Computed values

Q: What does HISS give for the (110) surface of FeRhCoGa (F-43m) (6.2 Å film) (remark: doubtful: it includes the strain energy of another functional's geometry)?
A: The surface energy is 1.95 J m⁻².

Q: What does GFN1-xTB (tight binding) give for an In substitutional on Sn in ordered Sn₀.₁₂₅Si₀.₈₇₅ (P2₁/m, no. 11) (1/8 substitution)?
A: The DOS within ~0.4 eV of EF is 0.183 states/eV per atom.

Task: estimate the HSE06@PBE result for a sheet of BiTeCl (P63mc) (2 layers) (remark: doubtful).
Answer: E_vac − E_CBM 3.84 eV

Task: estimate the mTASK result for the (11-20) surface of MgCuAs (P63mc) (6.1 Å film).
Answer: E_vac − E_CBM 3.28 eV

Q: What does LDA give for Zr₂Hf₄C₃O₂ (C2, no. 5) (remark: doubtful: it includes the strain energy of another functional's geometry)?
A: The formation energy from the elements is -1.74 eV per atom.

Q: What does PET-OMat-S (machine-learned potential) give for a neutral Ba vacancy in NiLaCa₂Ba (P4/mmm, no. 123) (30-atom cell, chemical potentials of the pure elements)?
A: The formation energy is 0.70 eV.

Q: What does r²SCAN give for a S substitutional on P (next to 4 Nb, 4 P and 1 Ta) in NbTaSi₂P₂ (P4mm, no. 99) (1/16 substitution)?
A: The substitutional energy is -0.18 eV.

Q: What does PBEsol give for RhIrNb₂ (P4/mmm, no. 123)?
A: The C33 is 437.7 GPa, the C44 is 130.4 GPa and the VRH Poisson's ratio is 0.327.